Computed values

According to r²SCAN, Mg2FeGa3 (Cmcm) has a mean Bader charge (Mg) of 1.57 e, a mean Bader charge (Fe) of -0.45 e and a mean Bader charge (Ga) of -0.90 e.
According to r²SCAN, BaCu5ZnP2 (P4/mmm) has a mean Bader charge (Ba) of 1.36 e, a mean Bader charge (Cu) of 0.08 e, a mean Bader charge (Zn) of 0.18 e and a mean Bader charge (P) of -0.96 e.
At the r2SCAN+rVV10 level, Li2InI3 (C2/m) shows a mean Bader charge (Li) of 0.89 e, a mean Bader charge (In) of 0.64 e and a mean Bader charge (I) of -0.81 e.
At the r²SCAN level, Sc5GaAl2 (I4/mcm) shows a mean Bader charge (Sc) of 1.27 e, a mean Bader charge (Ga) of -2.29 e and a mean Bader charge (Al) of -1.92 e.